First-principles data

Formula  Space group  Case  Functional  Remark  Result
pristine (111) facet of Al  -  ordered monolayer of the sulfonic acid C4H10O3S (R-SO3H → RSO3* + ½ H2, R = butyl), 4.84 molecules per nm², 1 per cell  rev-vdW-DF2  -  number of gauche bonds in the tails 0 per cell; mean number of bonds to the surface 2 per molecule; mean bond length from the molecule's O to the surface's Al 1.98 Å
wet-etch reaction in which aqueous HF₂⁻ breaks the Si-Si bond of silicon modeled as a Si(OH)₃-Si(SiH₃)₃ cluster  -  3 further explicit waters, etchant at 1 mol/L, associative path  LC-ωPBE-D3(BJ)/SMD//B3LYP-D4  this method missed its lab check; the change with temperature is unreliable  log10 of the Eyring rate per bond in s⁻¹ (80 °C, 1 mol/L of etchant) 2.5
aqueous-phase oxidation by H₂SO₅ of the Si-H bond in silicon modeled as a SiH₂(SiH₃)-H cluster  -  3 further explicit waters, etchant at 1 mol/L, its parts already together, one-step oxidation  ωB97M-V/SMD//B3LYP-D4  this method missed its lab check; probably too high, as this functional overestimates saddles with a long O-O bond  electronic energy of the transition state relative to the separated reactants (Si-O forms, H-O forms, Si-H breaks, O-O breaks and H transfer) 110.3 kJ/mol
[GeF(H₂O)₂]+ in water  -  trigonal pyramidal, singlet  B3LYP-D4/C-PCM with no outer waters  -  highest harmonic wavenumber 3764 cm-1
amorphous Ga-Zn oxide (Ga:Zn = 1:1)  -  O atom (bonded to 2 Ga and 2 Zn; to 1 Ga and 2 Zn without the defect; 3.30 Å from the defect) at interstitial H (charge -1; as a hydroxyl; nearest metals Zn at 2.2 Å, Zn at 2.3 Å, Ga at 2.4 Å, Ga at 2.5 Å and Zn at 2.6 Å)  r2SCAN  such values missed their lab check; a learned potential made the glass; metals trap two of the electrons; includes a lasting rearrangement of the glass  quadrupole coupling C_Q of ¹⁷O -1.86 MHz; field-gradient asymmetry η 0.36
an extra Co atom in amorphous Si4O5N2  -  charge +1, Fermi level at mid-gap, mean over cells' lowest sites  DD-PBE0 on r2SCAN geometries  not checked against measurements; a learned potential made the glass  solution energy (against a free Co atom) -1.92 eV
cubic Y₂O₃  -  nitrogen-silicon pair (N_O–Si_Y), charge -1, spin 1/2, on the Y site with 6 O at a mean 2.28 Å, about C1 symmetry, nucleus: O with 1 Si at 1.69 Å and 3 Y at 2.50 to 2.78 Å, 2.62 Å from the atom with the most spin  HSE06  this charge is never the stable one  isotropic ¹⁷O hyperfine coupling a -33.5 MHz; axial ¹⁷O hyperfine coupling b (A∥ = a + 2b) -2.01 MHz; quadrupole coupling eQVzz/h of ¹⁷O -4.19 MHz; field-gradient asymmetry η 0.25; net spin on the atom (in its Voronoi cell) 0.051 electrons; net s spin on the atom (in its PAW sphere) 0.004 electrons
Si(CH₃)₂(OC(CH₃)(CHC(CH₃)(O)))* dissociation to CH₃* + Si(CH₃)(OC(CH₃)(CHC(CH₃)(O)))* on the (111) facet of copper  -  -  rev-vdW-DF2  not checked against measurements  reaction energy (each species adsorbed separately) 0.88 eV
CHOH adsorbed on Rh(111) precovered with 1.3 hfac per nm²  -  1.57 nm² cell, hfac: hexafluoroacetylacetonate  rev-vdW-DF2  this method missed its lab check on clean surfaces  formation energy (against CH4(g), H2O(g) and H2(g)) 0.98 eV
H at an interstitial site in amorphous In-Si-Zn oxide (In:Si:Zn = 3:1:2 at. ratio)  -  145-atom sample no. 5  HISS + transition-state theory with r2SCAN prefactors  a learned potential made the glass; the activation energy is too high, to judge by measurements on In-Ga-Zn oxides  log10 of the defect's diffusivity in cm²/s (at 100 °C, Fermi level at the conduction band minimum, with trapping at charge -1) -17.7; log10 of the defect's diffusivity in cm²/s (at 200 °C, Fermi level at the conduction band minimum, with trapping at charge -1) -14.2; log10 of the defect's diffusivity in cm²/s (at 300 °C, Fermi level at the conduction band minimum, with trapping at charge -1) -11.9; log10 of the defect's diffusivity in cm²/s (at 400 °C, Fermi level at the conduction band minimum, with trapping at charge -1) -10.3
amorphous oxide of In and Ga in the atomic ratio 1:2  -  O atom (bonded to 2 In and 1 Ga; 3.03 Å from the defect) at an O vacancy (charge 0; the missing O was bonded to 1 In and 2 Ga; nearest metals Ga at 1.6 Å, In at 1.7 Å, Ga at 1.9 Å, Ga at 3.0 Å and Ga at 3.4 Å)  r2SCAN  such values missed their lab check; a learned potential made the glass  quadrupole coupling C_Q of ¹⁷O 4.21 MHz; field-gradient asymmetry η 0.24
amorphous InGaZnO4 of low density (5.53 g/cm³)  -  O atom (neighbours Ga at 1.81 Å (which has 4 O), Zn at 1.93 Å (4 O), Zn at 1.93 Å (4 O)), defect-free, quenched sample 8, 1 eV broadening, energy scale calibrated to ZnO's measured peak  r2SCAN with half a core hole  such values missed their lab check; a learned potential made the glass  onset of the O K-edge absorption (where the cross-section reaches 0.25 Mb) 532.26 eV; centroid of the O K-edge absorption (over 528 to 548 eV) 538.89 eV; peak energy of the O K-edge absorption (the only peak) 537.4 eV
cubic In₂O₃  -  tellurium incorporated on the oxygen sublattice (Te_O), net spin 1 μB at charge +1 and 0 μB at charge 0  DD-r2SCAN + one-dimensional multiphonon theory with HSE06 coupling  one charge is never the lowest (negative U); other routes probably dominate; depends on where the coupling is taken; such values missed their lab check badly, and real capture can be far faster  direct multiphonon capture cross-section at 300 K (electron capture at charge +1) 6.1e-15 cm²
amorphous phase of In-Ga-Zn-O with 2:1:3 cation stoichiometry  -  In atom (bonded to 4 O; 2.76 Å from the defect) at interstitial H (charge -1; as H on metal; nearest metals In at 1.8 Å, Zn at 2.4 Å, Zn at 2.5 Å, In at 2.8 Å and Zn at 3.0 Å)  HSE06 on r2SCAN geometries  such values missed their lab check, which had only other elements; a learned potential made the glass; usually not the lowest form at this charge  quadrupole coupling C_Q of ¹¹⁵In 296 MHz
8-formula-unit perovskite CaTiO₃ cell containing 1 Mg and 1 W in place of Ti atoms  -  lowest arrangement found, stress-free, space group P1, pseudocubic axes a ≤ b ≤ c  PBEsol  not checked against measurements; the cell is polar, so this may be a frozen ferroelectric's response; includes local shifts around the defects  ionic polarization from formal charges 4.8 μC/cm²
decomposition of Rh(CH₂CHCH₂)(CO)₂* to Rh(CH₂CHCH)(CO)₂* + H* on the Al/Rh termination of RhAl(110) in the presence of preadsorbed aluminum (15.8 atoms/nm²)  -  1.01 nm² cell  RPBE//rev-vdW-DF2  the surface itself rearranges  activation barrier from the adsorbed reactant 1.94 eV; energy of the transition state relative to the gas-phase reactant 1.46 eV
cubic diamond (C)  -  oxygen-sulfur pair (O_C–S_C), charge +1, spin 1/2, about Cs symmetry, nucleus: O with 2 C at 1.39 Å, part of the defect, 2.02 Å from the atom with the most spin  r2SCAN on HSE06 geometries  in a test radical the isotropic part was over 25% off the all-electron value  isotropic ¹⁷O hyperfine coupling a -156 MHz; axial ¹⁷O hyperfine coupling b (A∥ = a + 2b) -11.9 MHz
HF₂⁻-mediated In–N bond scission in the InN model cluster InF₂(H₂O)-NHIn(OH)₂(H₂O) in water  -  3 further explicit waters, etchant at 1 mol/L, an alternative to the lowest path found, a path on which the metal first binds the new group  ωB97M-V/SMD//B3LYP-D4  this method missed its lab check; the metal has fewer neighbors than in many solids, so may react far more easily than its film; the metal may hold too few waters; ωB97M-V's barriers on metals are below measured ones; forms with a further bridge, which can be much lower, were left out  Gibbs energy barrier at 25 °C (largest rise from the reactants or any minimum reached first) 74.7 kJ/mol
beta-Si₃N₄ (0001) (clean surface)  -  C atom (bonded to H, 2 C and Hf) of intact adsorbed HfCp(NMe2)3, coverage 0.67 per nm²  r2SCAN on r2SCAN+rVV10 geometries  the surface is metastable, as it has a lower form; partly dissociated, with a bond stretched by over 18%; at best metastable, as a reacted form is lower  Bader charge of C (ground state) -0.31 e
silicon interstitial in amorphous Ni₅₀Ta₅₀  -  relaxed from the largest voids, mean over sites  PBEsol on r2SCAN geometries  not checked against measurements; a learned potential made the glass  solution energy (against bulk Si) -0.83 eV
amorphous Si₃₆O₇₅H₆ cell representing SiO₂ with one OH per six silicon atoms  -  reaction Si-O + H2S → Si-SH + H-O of one molecule with one Si-O bond, at one 1.61 Å bond picked as typical, with the attacked Si bonded to 4 O, and the leaving O to 2 Si at an angle of 150° to the bond  PBE0-D3(BJ) on r2SCAN+rVV10 geometries  the glass is a bond-switching model  calculated gap of the cell at Γ (before the molecule comes) 8.26 eV; calculated gap of the cell at Γ (with the molecule beside it, before it reacts) 6.10 eV; calculated gap of the cell at Γ (at the transition state) 5.86 eV; calculated gap of the cell at Γ (in the product) 6.59 eV
a-Al₂O₃ on a-SiO₂  -  Si atom (bonded to 4 O at 1.56 to 1.77 Å; 2.7 Å from the defect's centre; 1.2 Å into the amorphous SiO2 from the interface) at an O vacancy (charge +2; 2.9 Å into the amorphous SiO2 from the interface) in a stack  r2SCAN ΔSCF on HSE06 geometries  atoms' shifts narrowly missed their lab check; one small model of the interface; the frozen core made Si's shifts 12% too large in test molecules  core-level Si 2p binding-energy shift (relative to the mean line inside the amorphous SiO2 without the defect) 1.35 eV
amorphous phase of In-Ga-Zn-O with 1:1:2 cation stoichiometry  -  Zn atom (bonded to 4 O at 1.88 to 2.12 Å), defect-free, quenched sample 7  LAK on r2SCAN geometries  such values missed their lab check; a learned potential made the glass  quadrupole coupling C_Q of ⁶⁷Zn 25.2 MHz
cyclic C(CH₃)(SiH₃)CHCHCHCH adsorbed on the Si-terminated HfSi(210) surface (lattice parameters b < c < a)  -  -  r2SCAN+rVV10//rev-vdW-DF2  the same calculation in rev-vdW-DF2 missed its lab check  adsorption energy (negative if bound) -2.12 eV; formation energy (against CH4(g), SiH4(g) and H2(g)) 5.36 eV
amorphous oxide of In and Zn in the atomic ratio 5:1  -  O atom (bonded to 4 In and 1 Zn; 3.52 Å from the defect) at an O vacancy holding two H (charge 0; as two H on metals; the missing O was bonded to 2 In and 1 Zn; nearest metals Zn at 1.9 Å, In at 2.2 Å, In at 2.4 Å, Zn at 3.2 Å and In at 3.4 Å)  HSE06 on r2SCAN geometries  such values missed their lab check; a learned potential made the glass; the structure isn't a minimum in HSE06  quadrupole coupling C_Q of ¹⁷O -1.88 MHz
a 2-atom Bi cluster on bare GaAs(110)  -  unreacted with the surface  r2SCAN+rVV10  this method missed its lab check  energy of the heaped or upright form less the flat-lying form 0.96 eV
the aqueous cleavage of the Sc-O bond of ScCl2(H2O)-OSc(OH)2(H2O) (a cluster model of Sc2O3) by F⁻  -  3 further explicit waters, etchant at 1 mol/L, a path on which the metal first binds the new group  ωB97M-V/SMD//B3LYP-D4  this method missed its lab check; another path, with a much lower barrier, may be taken instead; the metal has fewer neighbors than in many solids, so may react far more easily than its film; the metal may hold too few waters; ωB97M-V's barriers on metals are below measured ones; forms with a further bridge, which can be much lower, were left out  gas-phase electronic part of the Gibbs energy barrier at 25 °C 3.1 kJ/mol; continuum solvation part of the Gibbs energy barrier at 25 °C 55.2 kJ/mol; zero-point part of the Gibbs energy barrier at 25 °C -8.3 kJ/mol; thermal enthalpy part of the Gibbs energy barrier at 25 °C -2.4 kJ/mol; entropic (-TΔS) part of the Gibbs energy barrier at 25 °C 3.5 kJ/mol
monoclinic ZrO₂  -  calcium-germanium pair (Ca_Zr–Ge_Zr), charge -2  r2SCAN  -  Bader charge of O (mean over 2 atoms 3.1 Å from the defect's centre, the lower in value of 2 sorts there) -1.35 e; Bader charge of O (one atom 3.1 Å from the defect's centre, the higher in value of 2 sorts there) -1.29 e; Bader charge of O (one atom 3.2 Å from the defect's centre) -1.30 e; Bader charge of O (mean over 2 atoms 3.4 Å from the defect's centre) -1.31 e; Bader charge of O (mean over 2 atoms 3.9 Å from the defect's centre) -1.35 e; Bader charge of O (one atom 4.3 Å from the defect's centre) -1.36 e
monoclinic HfO₂(001) sandwiched between TaN(001) electrodes  -  N atom (bonded to 5 Ta at 2.02 to 2.46 Å; 3.5 Å from the defect's centre; in the electrode's outer plane) at Al on Hf's site (3.2 Å into the monoclinic HfO2(001) from the electrode's outer plane) in a stack  LAK ΔSCF on r2SCAN geometries  atoms' shifts narrowly missed their lab check; one small model of the interface; the stack has a lower, rebuilt form; includes a wider rearrangement of the stack; atoms move off their sites  core-level N 1s binding-energy shift (relative to the same atom without the defect) -0.49 eV
amorphous oxide of Ga and Zn in the atomic ratio 1:2  -  O atom (neighbours Zn at 1.95 Å (which has 4 O), Zn at 1.95 Å (4 O), Zn at 1.99 Å (3 O), Zn at 2.06 Å (4 O); 2.98 Å from the defect) at an O vacancy (charge 0; the missing O was bonded to 1 Ga and 2 Zn; nearest metals Zn at 1.3 Å, Ga at 1.6 Å, Zn at 1.7 Å, Zn at 3.4 Å and Ga at 3.5 Å)  HSE06 ΔSCF on r2SCAN geometries  not checked against measurements; a learned potential made the glass  core-level O 1s binding-energy shift (relative to its element's mean in the defect-free film) -0.95 eV
amorphous phase of In-Ga-Zn-O with 1:3:6 cation stoichiometry  -  O atom (bonded to 2 Ga and 1 Zn; 2.48 Å from the defect) at an O vacancy (charge 0; the missing O was bonded to 1 Ga and 3 Zn; nearest metals Ga at 1.4 Å, Zn at 1.7 Å, Zn at 1.8 Å, Zn at 2.5 Å and Zn at 3.5 Å)  HSE06 on r2SCAN geometries  such values missed their lab check; a learned potential made the glass  quadrupole coupling C_Q of ¹⁷O 5.13 MHz
TiN  Fm-3m  Be migration by the vacancy mechanism, on Ti's site, paired with a vacancy of Ti  r2SCAN  -  Bader charge of Be (at the transition state) 1.72 e; magnetic moment of Be (at the transition state) 0 μB; relaxation volume (at the transition state) -0.4 Å³; shortest Be-N distance (at the transition state) 1.71 Å